crystal, space group, case, theory, remark, ²⁷Al C_Q [MHz], N↑ − N↓ in the atom's Voronoi cell [electrons]
α-Al2O3, R-3c, "As-on-Al substitution, charge +1, spin 1/2, about C3 symmetry, nucleus: Al with 6 O at 1.83 to 1.98 Å, 3.53 Å from the atom with the most spin, mean of 3 alike", DD-PBE0 on HSE06 geometries, this charge is never the stable one, 2.80, 0.002